Calculations on kesterite Cu2ZnSnSe4 (space group I-4) with r²SCAN yield a bulk modulus of 64 GPa. With r²SCAN+rVV10, we obtain for tetragonal K8Hg2In5VTe16 (space group P-42m, tetragonal) a bulk modulus of 22 GPa.